With r²SCAN+rVV10, we obtain for a-Hf₂₂.₃Nb₈.₁Bi₁.₉O₆₇.₇ (remark: a learned potential made the glass) an electronic dielectric constant of 4.48 and a static dielectric constant of 21.4. With r²SCAN+rVV10, we obtain for amorphous Si77K14Mg9 oxide (remark: a learned potential made the glass; the cells have voids) an electronic dielectric constant of 2.23 and a static dielectric constant of 5.02. Calculations on a-Ti₂₃.₉Nb₆.₅Si₁.₉O₆₇.₇ with r²SCAN+rVV10 (remark: a learned potential made the glass) yield an electronic dielectric constant of 5.19 and a static dielectric constant of 26.3. Calculations on amorphous Si83Al17 oxide with r²SCAN+rVV10 (remark: a learned potential made the glass) yield an electronic dielectric constant of 2.21 and a static dielectric constant of 4.23. With r²SCAN+rVV10, we obtain for a-In₂₆.₄Zn₈.₇Ga₃.₇Sn₂.₅O₅₈.₈ (remark: a learned potential made the glass) an electronic dielectric constant of 4.39 and a static dielectric constant of 15.8. With r²SCAN+rVV10, we obtain for a-In₁₆.₆Sn₁₁.₂Si₆.₁Ge₂.₂O₆₃.₉ (remark: a learned potential made the glass) an electronic dielectric constant of 3.85 and a static dielectric constant of 12.5. Calculations on a-ITO (Sn:In = 56:44) with r²SCAN+rVV10 (remark: a learned potential made the glass) yield an electronic dielectric constant of 4.37 and a static dielectric constant of 15.2. Calculations on amorphous C51H49 at 2.168 g/cm³ with r²SCAN+rVV10 (remark: a learned potential made the glass; the glass is under strong stress) yield an electronic dielectric constant of 4.48 and a static dielectric constant of 4.64. With r²SCAN+rVV10, we obtain for a-HZO (Hf:Zr = 63:37) (remark: a learned potential made the glass) an electronic dielectric constant of 4.52 and a static dielectric constant of 21.6. With r²SCAN+rVV10, we obtain for a-IGTO (Sn:In:Ga = 44:39:17) (remark: a learned potential made the glass) an electronic dielectric constant of 4.21 and a static dielectric constant of 14.5. Calculations on a-IGZO (Zn:In:Ga = 44:30:26) with r²SCAN+rVV10 (remark: a learned potential made the glass) yield an electronic dielectric constant of 4.20 and a static dielectric constant of 14.0. With r²SCAN+rVV10, we obtain for amorphous gallium-germanium-selenium (11 at.% Ga, 40 at.% Ge and 49 at.% Se) (remark: a learned potential made the glass) an electronic dielectric constant of 11.4 and a static dielectric constant of 21.5.